Computed values

## LiLaIn$_6$ (space group No. 123), +3% uniaxial strain along [110]
MACE-MPA-0 (machine-learned potential) results
lowest optical phonon at the zone centre (negative if imaginary): 41.62 cm⁻¹

## L12 Fe3Pt (space group Pm-3m)
r2SCAN results
density of states within about 0.2 eV of the Fermi level: 0.959 states/eV per atom
mean Fermi velocity: 3.222 10⁵ m/s
spin polarisation near the Fermi level: -73.83 %
largest spin moment on one atom: 2.986 μB
observed: ordered moment 2.7 μB (Cu3Au type, for Fe, 4.2 K, atomically ordered)

## Ge2Ga2Te5 (space group R3m), +1.5% biaxial strain in the (0001) plane
LDA results
density of states within about 0.2 eV of the Fermi level: 0.268 states/eV per atom
energy relative to the unstrained cell: 3.466 meV/atom
mean in-plane stress, positive in tension: 1.352 GPa

## La$_2$Hg (space group No. 194)
LDA results
remark: doubtful: it includes the strain energy of another functional's geometry
energy of formation: -0.36 eV per atom